* low-density amorphous InGaZnO$_{4}$ (4.75 g/cm³), Ga atom (bonded to 4 O at 1.81 to 1.89 Å) (the 4th highest in coupling of 4 such), defect-free, quenched sample 8: r2SCAN (remark: such values missed their lab check; a learned potential made the glass) quadrupole coupling C_Q of ⁷¹Ga -14.0 MHz, field-gradient asymmetry η 0.44